First-principles data

Task: estimate the r2SCAN molecular dynamics result for the recoil ejection of SiH3 from the surface of Si(111), with one H on each top Si atom, then modified (added H: 5.2 per nm²) (1.15 nm² cell, 0 K, one simulation of a 3.931 eV kick along the outward normal to the whole SiH3 unit, which is anchored by 1 Si-Si bond and whose Si sits 0.55 Å below the top atom).
Answer: potential energy change at 10.56 fs 0.66 eV, potential energy change at 23.3 fs 1.57 eV, potential energy change at 38.7 fs 2.35 eV, potential energy change at 58.5 fs 3.02 eV and potential energy change at 87.1 fs 3.43 eV

Task: estimate the r2SCAN molecular dynamics result for one impact of a neutral 6.8 eV Xe atom on clean (111)-oriented platinum surface (approach at 30° from perpendicular, extrapolated incoming path passing two first-layer Pt atoms at 1.38 and 1.12 Å, target temperature 0 K, depth increasing inward from the highest host atom) (remark: one trajectory, not a mean).
Answer: potential energy change at 370.7 fs 1.16 eV